First-principles data

Within HSE06 hybrid DFT, nickel incorporated on the silicon site (Ni_Si) in Si4N2O5 glass (remark: this method failed its lab check in oxides; a learned potential made the glass; HSE06 spreads holes too much in silica) is found to have a site-to-site spread (1σ) of the (0/-1) transition level above the valence band maximum of 0.69 eV and a site-to-site spread (1σ) of the (-1/-2) transition level above the valence band maximum of 0.47 eV.